{"formula": "a free-standing (001) film of 6 cation layers cut from polar orthorhombic (Pca21) ZrO2", "case": "polar axis c, 1×2 cell, with 2 × (OH⁻ added on the positive face and H⁺ added on the negative face), doped with 1 Ti for Zr per 53 Å² cell, dopants in the outermost cation layer at the polarization's positive face", "xc": "PBEsol on r2SCAN+rVV10 geometries", "remark": "the same calculation in r2SCAN+rVV10 missed its lab check", "energy change on moving Ti from the slab centre to this site (negative if favourable) [eV per Ti]": -0.902}
{"formula": "slab model of the orthorhombic Pca21 Hf0.5Zr0.5O2 (001) surface (free-standing, 6 cation layers)", "case": "polar axis c, Hf and Zr in alternate planes, 1×2 cell, with 2 × (OH⁻ added on the positive face and H⁺ added on the negative face), doped with 1 Ti for Hf per 53 Å² cell, dopants in the outermost cation layer at the polarization's negative face", "xc": "one-shot HSE06 on r2SCAN+rVV10 orbitals and geometries", "remark": "the same calculation in r2SCAN+rVV10 missed its lab check", "energy change on moving Ti from the slab centre to this site (negative if favourable) [eV per Ti]": -0.701}
{"formula": "a free-standing (100) film of 6 cation layers cut from polar orthorhombic (Pca21) HfO2", "case": "polar axis c, 1×2 cell, bare, doped with 1 Ti for Hf per 51 Å² cell, dopants in the second cation layer", "xc": "PBEsol on r2SCAN+rVV10 geometries", "remark": "the same calculation in r2SCAN+rVV10 missed its lab check; the doped film is only metastable with the dopants in the middle", "energy change on moving Ti from the slab centre to this site (negative if favourable) [eV per Ti]": -0.119}